DFT results

compound, case, theory, remark, "infrared intensity (per cell, field normal to the surface) [km/mol]"
α-cristobalite SiO2(101) with 4.9 single silanols per nm², "band of the Si-O stretch of OH bonded to Si (mixed with the motion of the slab's own bonds; 5 modes per cell) at the reacting site after the step O-HfCl3* + Me2NNH2 → O-HfCl2(NHNMe2)* + HCl (earlier: HfCl4 binds at O-H and loses Cl as HCl), 1.6 nm² cell", PBEsol, not checked against measurements; the product may have lower forms, 180